Crystal	System	Functional	Remark	net Bader charge of the reacting Cu atom at the TS [e]	net Bader charge of the reacting Ru atom at the TS [e]	net Bader charge of the reacting C atom at the TS [e]
bare Cu(111)	reaction Ru(chd)(CO)3 → Ru(chd)(CO)2* + CO* (Ru(chd)(CO)3 = tricarbonyl(1,3-cyclohexadiene)ruthenium) at a full inhibitor layer of acetic acid (bound by AcOH → C2H3O2* + ½ H2; 6.7 per nm²), less one molecule per cell,, 1.48 nm² cell	r2SCAN+rVV10	an unconfirmed saddle	0.21	0.79	1.18